| Formula | System | Method | Remark | log₁₀ of the uptake-rate ratio of TiN(100) to Si₃N₄ at 150 °C | log₁₀ of the uptake-rate ratio of TiN(100) to Si₃N₄ at 250 °C |
|---|---|---|---|---|---|
| pristine TiN(100) compared to amorphous Si₃N₄ bearing NH₂ (4.3 nm⁻²) and NH (4.3 nm⁻²) | initial uptake of RuO4 after the inhibitor 1,3-dimethylimidazol-2-ylidene (100 Pa; a full layer wherever it stays), precursor partial pressure 10 Pa | transition-state theory on rev-vdW-DF2//r2SCAN+rVV10 (no better than guessing on published processes) | this method missed its lab check on sticking probabilities; first steps on ideal surfaces, not a film's selectivity; one patch of a glass that a learned potential made; the slab has a lower form; this approach missed its lab check on selectivity; uptake on TiN(100) is rough | 9.5 | 9.0 |